Simulation summary

r²SCAN predicts that an In atom (bonded to 6 O; 2.87 Å from the defect) at interstitial H (charge -1; as a hydroxyl; nearest metals In at 2.6 Å, In at 2.7 Å, In at 2.8 Å, In at 2.9 Å and In at 2.9 Å) in glassy In2O3 (remark: not checked against measurements; a learned potential made the glass; it may ionize in a larger cell; metals trap two of the electrons, and in HSE06 such forms are almost never as stable as charge +1; includes a lasting rearrangement of the glass; without the cell's charged background, about 0.2 eV higher per unit of positive charge; with the core hole its sign may differ) has an In 1s binding energy shift in the initial-state approximation, relative to the In mean in the pristine film of 0.34 eV and a ΔEB(In 1s, initial state) with respect to the same site in the defect-free cell of 0.02 eV.

r²SCAN gives an In atom (bonded to 4 O; to 5 O without the defect; 2.13 Å from the defect) at an O vacancy (charge 0; the missing O was bonded to 3 In; nearest metals In at 1.4 Å, In at 2.1 Å, In at 2.4 Å, In at 3.3 Å and In at 3.3 Å) in amorphous In-Zn oxide (In:Zn = 2:1) (remark: not checked against measurements; a learned potential made the glass; with the core hole its sign may differ) an In 1s binding energy shift in the initial-state approximation, relative to the In mean in the pristine film of 0.39 eV and a ΔEB(In 1s, initial state) with respect to the same site in the defect-free cell of 0.50 eV.

r²SCAN predicts that an In atom (bonded to 6 O; 3.69 Å from the defect) at interstitial H (charge -1; as H on metal; nearest metals In at 2.0 Å, In at 2.0 Å, In at 2.7 Å, In at 3.1 Å and In at 3.2 Å) in indium zinc oxide (amorphous, 5 In per 1 Zn) (remark: not checked against measurements; a learned potential made the glass; usually not the lowest form at this charge; includes a lasting rearrangement of the glass; without the cell's charged background, about 0.2 eV higher per unit of positive charge; with the core hole its sign may differ) has an In 1s binding energy shift in the initial-state approximation, relative to the In mean in the pristine film of 0.12 eV and a ΔEB(In 1s, initial state) with respect to the same site in the defect-free cell of -0.03 eV.

r²SCAN gives an In atom (bonded to 5 O and 1 H; to 6 O without the defect; 2.05 Å from the defect) at an O vacancy holding two H (charge +2; as one H on metal and a hydroxyl; the missing O was bonded to 3 In; nearest metals In at 2.0 Å, In at 2.2 Å, In at 2.2 Å, Ga at 3.0 Å and Zn at 3.1 Å) in amorphous In-Ga-Zn oxide (In:Ga:Zn = 4:2:3) (remark: not checked against measurements; a learned potential made the glass; without the cell's charged background, about 0.2 eV higher per unit of positive charge; with the core hole its sign may differ) an In 1s binding energy shift in the initial-state approximation, relative to the In mean in the pristine film of 0.56 eV and a ΔEB(In 1s, initial state) with respect to the same site in the defect-free cell of 0.66 eV.

r²SCAN gives an In atom (bonded to 5 O; 2.59 Å from the defect) at interstitial H (charge -1; as a hydroxyl; nearest metals Zn at 2.5 Å, In at 2.5 Å, In at 2.6 Å, Zn at 2.6 Å and In at 3.6 Å) in a-InGaZnO4 (low density, 5.24 g/cc) (remark: not checked against measurements; a learned potential made the glass; metals trap two of the electrons, and in HSE06 such forms are almost never as stable as charge +1; includes a lasting rearrangement of the glass; without the cell's charged background, about 0.2 eV higher per unit of positive charge; with the core hole its sign may differ) an In 1s binding energy shift in the initial-state approximation, relative to the In mean in the pristine film of 0.19 eV and a ΔEB(In 1s, initial state) with respect to the same site in the defect-free cell of 0.22 eV.

r²SCAN predicts that an In atom (bonded to 6 O; 3.49 Å from the defect) at interstitial H (charge -1; as H on metal; nearest metals In at 1.9 Å, In at 2.0 Å, In at 3.2 Å, In at 3.4 Å and In at 3.5 Å) in indium gallium oxide (amorphous, 3 In per 1 Ga) (remark: not checked against measurements; a learned potential made the glass; usually not the lowest form at this charge; without the cell's charged background, about 0.2 eV higher per unit of positive charge; with the core hole its sign may differ) has an In 1s binding energy shift in the initial-state approximation, relative to the In mean in the pristine film of -0.19 eV and a ΔEB(In 1s, initial state) with respect to the same site in the defect-free cell of -0.22 eV.

r²SCAN predicts that an In atom (neighbours O at 2.14, 2.17, 2.19, 2.24, 2.25 and 2.36 Å; nearest metal In at 3.13 Å; 2.77 Å from the defect) at interstitial H (charge +1; as a hydroxyl; nearest metals Zn at 2.3 Å, Zn at 2.4 Å, In at 2.4 Å, Zn at 2.4 Å and In at 2.8 Å) in indium zinc oxide (amorphous, 1 In per 2 Zn) (remark: not checked against measurements; a learned potential made the glass; without the cell's charged background, about 0.2 eV higher per unit of positive charge; with the core hole its sign may differ) has an In 1s binding energy shift in the initial-state approximation, relative to the In mean in the pristine film of 0.33 eV and a ΔEB(In 1s, initial state) with respect to the same site in the defect-free cell of 0.30 eV.

r²SCAN gives an In atom (with a share of the trapped electrons; neighbours O at 2.20, 2.22, 2.23, 2.41 and 2.61 Å; nearest metal Ga at 2.82 Å; 6.3 Å from the defect) at an O vacancy holding one H (charge -1; as H on metal; the missing O was bonded to 3 In and 1 Ga; nearest metals Ga at 2.0 Å, In at 2.3 Å, In at 2.3 Å, In at 2.8 Å and Zn at 3.5 Å) in amorphous InGaZnO_x (In/Ga/Zn molar ratio 3/2/1) (remark: not checked against measurements; a learned potential made the glass; it may ionize in a larger cell; metals trap two of the electrons, and in HSE06 such forms are almost never as stable as charge +1; includes a lasting rearrangement of the glass; without the cell's charged background, about 0.2 eV higher per unit of positive charge; with the core hole its sign may differ) an In 1s binding energy shift in the initial-state approximation, relative to the In mean in the pristine film of 0.01 eV and a ΔEB(In 1s, initial state) with respect to the same site in the defect-free cell of -0.13 eV.

r²SCAN predicts that an In atom (bonded to 5 O; 2.68 Å from the defect) at interstitial H (charge -1; as H on metal; nearest metals Zn at 1.7 Å, In at 1.9 Å, Zn at 2.3 Å, In at 2.7 Å and In at 3.3 Å) in amorphous InGaZnO_x (In/Ga/Zn molar ratio 3/1/1) (remark: not checked against measurements; a learned potential made the glass; usually not the lowest form at this charge; includes a lasting rearrangement of the glass; without the cell's charged background, about 0.2 eV higher per unit of positive charge; with the core hole its sign may differ) has an In 1s binding energy shift in the initial-state approximation, relative to the In mean in the pristine film of -0.20 eV and a ΔEB(In 1s, initial state) with respect to the same site in the defect-free cell of -0.07 eV.

r²SCAN gives an In atom (bonded to 4 O and 1 H; to 5 O without the defect; 1.95 Å from the defect) at an O vacancy holding one H (charge +1; as H on metal; the missing O was bonded to 3 In and 1 Zn; nearest metals Zn at 1.8 Å, In at 2.2 Å, In at 2.4 Å, In at 2.6 Å and In at 3.2 Å) in amorphous InGaZnO_x (In/Ga/Zn molar ratio 2/1/2) (remark: not checked against measurements; a learned potential made the glass; without the cell's charged background, about 0.2 eV higher per unit of positive charge; with the core hole its sign may differ) an In 1s binding energy shift in the initial-state approximation, relative to the In mean in the pristine film of -0.05 eV and a ΔEB(In 1s, initial state) with respect to the same site in the defect-free cell of 0.46 eV.

r²SCAN gives an In atom (bonded to 6 O; 2.28 Å from the defect) at an O vacancy holding one H (charge -1; as H on metal; the missing O was bonded to 2 In and 2 Zn; nearest metals Zn at 1.8 Å, In at 2.0 Å, In at 2.3 Å, Zn at 2.4 Å and Zn at 3.3 Å) in indium zinc oxide (amorphous, 1 In per 3 Zn) (remark: not checked against measurements; a learned potential made the glass; it may ionize in a larger cell; metals trap two of the electrons, and in HSE06 such forms are almost never as stable as charge +1; without the cell's charged background, about 0.2 eV higher per unit of positive charge; with the core hole its sign may differ) an In 1s binding energy shift in the initial-state approximation, relative to the In mean in the pristine film of 0.13 eV and a ΔEB(In 1s, initial state) with respect to the same site in the defect-free cell of 0.19 eV.

r²SCAN predicts that an In atom (bonded to 6 O; 3.34 Å from the defect) at interstitial H (charge -1; as a hydroxyl; nearest metals Ga at 2.4 Å, In at 2.6 Å, In at 2.6 Å, Ga at 2.8 Å and In at 2.9 Å) in indium gallium oxide (amorphous, 2 In per 1 Ga) (remark: not checked against measurements; a learned potential made the glass; metals trap two of the electrons, and in HSE06 such forms are almost never as stable as charge +1; without the cell's charged background, about 0.2 eV higher per unit of positive charge; with the core hole its sign may differ) has an In 1s binding energy shift in the initial-state approximation, relative to the In mean in the pristine film of 0.19 eV and a ΔEB(In 1s, initial state) with respect to the same site in the defect-free cell of 0.06 eV.

r²SCAN gives an In atom (bonded to 6 O; 3.77 Å from the defect) at interstitial H (charge -1; as a hydroxyl; nearest metals In at 2.6 Å, In at 2.7 Å, In at 2.7 Å, Zn at 2.9 Å and Zn at 3.1 Å) in amorphous In-Zn oxide (In:Zn = 1:1) (remark: not checked against measurements; a learned potential made the glass; metals trap two of the electrons, and in HSE06 such forms are almost never as stable as charge +1; includes a lasting rearrangement of the glass; without the cell's charged background, about 0.2 eV higher per unit of positive charge; with the core hole its sign may differ) an In 1s binding energy shift in the initial-state approximation, relative to the In mean in the pristine film of 0.04 eV and a ΔEB(In 1s, initial state) with respect to the same site in the defect-free cell of -0.09 eV.

r²SCAN predicts that an In atom (bonded to 6 O; 2.86 Å from the defect) at interstitial H (charge +1; as a hydroxyl; nearest metals In at 2.6 Å, In at 2.8 Å, In at 2.9 Å, In at 3.0 Å and Ga at 3.1 Å) in amorphous In-Ga-Zn oxide (In:Ga:Zn = 2:2:1) (remark: not checked against measurements; a learned potential made the glass; without the cell's charged background, about 0.2 eV higher per unit of positive charge; with the core hole its sign may differ) has an In 1s binding energy shift in the initial-state approximation, relative to the In mean in the pristine film of 0.08 eV and a ΔEB(In 1s, initial state) with respect to the same site in the defect-free cell of -0.04 eV.

r²SCAN gives an In atom (bonded to 6 O; 2.61 Å from the defect) at interstitial H (charge -1; as a hydroxyl; nearest metals In at 2.6 Å, In at 2.7 Å, In at 2.7 Å, Zn at 2.8 Å and Ga at 2.9 Å) in amorphous InGaZnO_x (In/Ga/Zn molar ratio 5/1/6) (remark: not checked against measurements; a learned potential made the glass; metals trap two of the electrons, and in HSE06 such forms are almost never as stable as charge +1; includes a lasting rearrangement of the glass; without the cell's charged background, about 0.2 eV higher per unit of positive charge; with the core hole its sign may differ) an In 1s binding energy shift in the initial-state approximation, relative to the In mean in the pristine film of -0.05 eV and a ΔEB(In 1s, initial state) with respect to the same site in the defect-free cell of 0.29 eV.

r²SCAN predicts that an In atom (neighbours O at 2.11, 2.13, 2.30, 2.32 and 2.33 Å; H at 1.82 Å; nearest metal Zn at 3.03 Å; 1.82 Å from the defect) at an O vacancy holding two H (charge 0; as two H on metals; the missing O was bonded to 4 In; nearest metals In at 1.9 Å, In at 2.2 Å, In at 2.4 Å, In at 2.4 Å and Ga at 3.4 Å) in amorphous InGaZnO_x (In/Ga/Zn molar ratio 3/1/2) (remark: not checked against measurements; a learned potential made the glass; with the core hole its sign may differ) has an In 1s binding energy shift in the initial-state approximation, relative to the In mean in the pristine film of 0.39 eV and a ΔEB(In 1s, initial state) with respect to the same site in the defect-free cell of 0.05 eV.